Formula, Symmetry, Theory, Result
orthorhombic VCaLiO4, Cmcm, r2SCAN, electron density-of-states effective mass 3.5 m₀; conduction band effective density of states Nc at room temperature 1.6e+20 cm⁻³; CB1–CB2 separation 0.00 eV; hole effective mass 3.2 m₀; effective hole mass for density of states calculations 7.3 m₀; NV (300 K) 5e+20 cm⁻³
tetragonal Zn2Pd4TiHf, P4/mmm, r2SCAN, CIELAB lightness 72; CIELAB a* 4; b* coordinate in CIELAB colour space 4; C* 6
tetragonal CuNi3Co2, P4/mmm, r2SCAN, 450 nm reflectance 63 %; 550 nm reflectance 66 %; 633 nm reflectance 69 %; 650 nm reflectance 69 %
rhombohedral ZnCd3Rb2F12, R-3m, r2SCAN, shortest Zn–F bond length 1.93 angstrom; shortest Cd–F bond length 2.16 angstrom; shortest Rb–F bond length 3.06 angstrom
orthorhombic CrV5, Cmmm, r2SCAN, imaginary part of the interband dielectric function at 3 eV 23; imaginary part of the interband dielectric function at 5 eV 8.0
orthorhombic Ga2PtPd5, Pbam, r2SCAN, ρλ along the worst axis 11.4 ×10⁻¹⁶ Ω m²
orthorhombic Zr2CaN3, Immm, r2SCAN, 400–700 nm absorption cross section per volume of a sphere in water in the small-particle limit 11 μm²/μm³; 700–1350 nm absorption cross section per volume of a sphere in water in the small-particle limit 13 μm²/μm³
cubic UKO3, Pm-3m, r2SCAN+U, electron effective mass 2.00 m₀